Simulation summary

Si(110) capped with one H on every top Si atom, compared with amorphous SiO2 at 4.1 OH per nm², initial uptake of tricarbonyl(trimethylenemethane)ruthenium with no inhibitor, at 10 Pa precursor by transition-state theory on optB88-vdW//r2SCAN+rVV10 (no better than guessing on published processes) (remark: r2SCAN+rVV10 missed its lab check on sticking probabilities; first steps on ideal surfaces, not a film's selectivity; one patch of a glass that a learned potential made; the reference surface relaxed to a lower form; the slab has a lower form; this approach missed its lab check on selectivity) => log10 of the uptake rate on H-terminated Si(110) over that on SiO2 at 150 °C -13.7